{"formula": "tungsten", "sg": "#229", "case": "V_W", "xc": "PBEsol + transition-state theory with r2SCAN vibrations", "remark": "the same calculation in r2SCAN missed its lab check on diffusion in compounds, but not in pure metals", "log10 of the defect diffusion coefficient in cm²/s at 300 °C": -16.7}
{"formula": "N + Rb system (two neutral atoms in free space)", "case": "lowest-energy state found, μ > 0 for Rb(δ+) polarity", "xc": "scalar-relativistic r2SCAN", "dipole moment at R = 0.15 Å [D]": 0.18, "dipole moment at R = 0.2 Å [D]": 0.03, "dipole moment at R = 0.25 Å [D]": -0.08, "dipole moment at R = 0.3 Å [D]": -1.03, "dipole moment at R = 0.35 Å [D]": -0.40, "dipole moment at R = 0.4 Å [D]": -0.20}
{"formula": "formation of TiF* and HF* from TiF2* and H* on the Si-terminated (021) surface of C49-TiSi2 (lattice constants a < c < b)", "xc": "RPBE//rev-vdW-DF2", "remark": "this method puts whole depositions too far uphill; the surface itself rearranges", "reaction energy with each species adsorbed separately [eV]": 1.12}
{"formula": "bare Mo(110)", "case": "reaction Hf(NMe2)4 → C8H23HfN4* + H* (by C-H scission; Hf(NMe2)4 = tetrakis(dimethylamido)hafnium) at a full inhibitor layer of ethanol (bound by EtOH → C2H5O* + ½ H2; 5.9 per nm²), less one molecule per cell,, 1.54 nm² cell, gas at 10 Pa", "xc": "transition-state theory on optB88-vdW//r2SCAN+rVV10", "remark": "not checked against measurements; the reference layer relaxed to a lower form; with estimated vibrations", "Arrhenius activation energy for reaction from the adsorbed state (250 °C) [eV]": 1.19, "base-10 logarithm of the unimolecular rate constant from the adsorbed state in s⁻¹ at 250 °C": -2.4, "log10 of the back-reaction rate constant in s⁻¹ at 250 °C": 3.2, "decadic logarithm of the reaction probability per incident molecule at 250 °C": -14.4}